Calculated properties

| compound | space group | case | method | average outward breathing displacement of the defect's nearest neighbours [Å] | maximum host-atom displacement [Å] |
|---|---|---|---|---|---|
| Ge3N4 | P31c, trigonal | neutral Ge vacancy (site 2 of 2), 28-atom cell | GGA-PBE | 0.047 | 0.320 |
| Ga4Se3S | P3m1, trigonal | neutral Ga vacancy (site 1 of 4), 32-atom cell | PBE+D3(BJ) | -0.619 | 1.185 |
| ZnMgO2 | P3m1, trigonal | neutral Zn vacancy (site 3 of 3), 36-atom cell | GGA-PBE | 0.321 | 0.327 |
| ZnHgS2 | P3m1, trigonal | neutral Zn vacancy (site 2 of 3), 36-atom cell | GGA-PBE | 0.119 | 0.166 |
| NbWCN | Pmm2 | neutral N vacancy, 32-atom cell | GGA-PBE | 0.008 | 0.029 |
| ZrHf2S5Te | P3m1, trigonal | neutral Zr vacancy, 36-atom cell | PBE+D3(BJ) | -0.035 | 1.535 |
| GaIn3Te2Se2 | P3m1, trigonal | neutral antisite Te on the Se sublattice (site 1 of 2), 32-atom cell | PBE+D3(BJ) | 0.071 | 0.074 |
| AlIn3N4 | P3m1, trigonal | neutral In vacancy (site 2 of 3), 32-atom cell | GGA-PBEsol | 0.180 | 0.322 |
| In4P3Sb | P3m1, trigonal | neutral In vacancy (site 3 of 4), 32-atom cell | GGA-PBE | -0.126 | 0.175 |
| wurtzite-derived beta-GaCuO2 | - | neutral Ga vacancy, 32-atom cell | GGA-PBEsol | 0.490 | 1.177 |
| ZrTiN2 | P4/mmm | neutral N vacancy (next to 2 Ti and 4 Zr), 32-atom cell | GGA-PBEsol | 0.055 | 0.112 |
| MoHf3C4 | R-3m, rhombohedral | neutral antisite Mo on the Hf sublattice (site 1 of 2), 32-atom cell | GGA-PBEsol | -0.055 | 0.193 |